DFT results

crystal; space group; case; theory; remark; result; expt.
Ba2OTe; C2/m; neutral O vacancy, (11-20) biaxial strain ε = +0.75% (indexed on the ordered crystal's axes), 36 atoms per cell; PBE; -; "average outward relaxation of the first-neighbor shell around the defect 0.217 angstrom; maximum atomic displacement in the host lattice 0.264 angstrom"; -
BaSrZrTiO6; Pmmm; -; MACE-MPA-0 (machine-learned potential); -; "G_Hill 89.08 GPa; E_VRH 224.8 GPa; largest normal-mode wavenumber at the simulation cell's Brillouin-zone center 744.1 cm^-1; Poisson's ratio (Voigt–Reuss–Hill average) 0.262; longitudinal sound speed in the polycrystalline material 7.080 km s⁻¹; transverse elastic wave velocity in the polycrystal 4.021 km s⁻¹"; -
D023 TiAl3; I4/mmm; (100) face, t_film = 5.8 Å; PBE; -; E_vac − EF 4.42 eV; -
RbKSe3; P1; As on the Se site (site 2 of 4), 1 out of 18; PBEsol; doubtful; "total magnetization of the cell 0.001 Bohr magnetons; largest local spin magnetic moment μ_spin 0.000 Bohr magnetons"; -
BaMn2Sb2; I4/mmm; neutral interstitial H, 25-atom host supercell; r2SCAN; -; "total magnetization of the cell 1 Bohr magnetons; largest local spin magnetic moment μ_spin 4.157 Bohr magnetons"; -
CoPtSi2; P2_1; (001) face, t_film = 9.4 Å; PBE; -; E_vac − EF 5.05 eV; -
LaY2NbO7; Cmcm; -; SevenNet-0 (machine-learned potential); -; atomic volume 14.0 Å^3/atom; -
Th2S3-type Ti2O3; Pnma; -; LAK; doubtful: it includes the strain energy of another functional's geometry; heat of formation -3.14 eV/atom; Ti2O3 (s-A (low-temperature), R-3c): formation enthalpy -1520.8 kJ/mol (298 K)
WGeSi; I4mm; (110) face, t_film = 11.6 Å; PBE; -; E_surf 1.95 J/m²; -
CdI2-type PtO2; -; 2D slab, 4-layer slab; r2SCAN; -; ionization potential (IP) 7.24 eV; -
ordered Ta0.5Nb0.5Ru3; P4/mmm; neutral Ru-on-Ta antisite defect, 32-atom host supercell; BLYP; -; density of states within about 0.4 eV of the Fermi energy 1.023 states/eV per atom; -
Cd3MnS4; I-42m; -; PBE; -; largest local spin magnetic moment μ_spin 4.070 Bohr magnetons; -
δ-AuSn; P63/mmc; (10-10) surface, 11.3 Å film; PBEsol; -; density of states within about 0.2 eV of the Fermi energy 0.504 states/eV per atom; -
Hf3CN2; P-3m1; (10-10) surface, 5.5 Å film; PET-OMat-S (machine-learned potential); -; E_surf 2.54 J/m²; -
hexagonal diamond Sn; P6_3/mmc; (10-10) face, slab thickness 4.0 Å, H-passivated; PBEsol; -; E_vac − E_CBM 3.66 eV; -
ordered InAs0.4Sb0.6; R3m; -; PET-MAD-S 1.6 (machine-learned potential); -; "elastic stiffness coefficient c44 19.01 GPa; Poisson's ratio (Voigt–Reuss–Hill average) 0.304; calculated Vickers hardness (empirical relation) 3.244 GPa"; -